Computed values

| Crystal | Space group | Case | Functional | Energy relative to the unstrained cell [meV/atom] | Shear stress [GPa] |
|---|---|---|---|---|---|
| Zr$_3$W$_2$Si$_3$ | P6$_3$/mcm, No. 193 | +5.4% shear strain between [11-20] and [1-100] | PET-OMat-S (machine-learned potential) | 13.60 | 4.757 |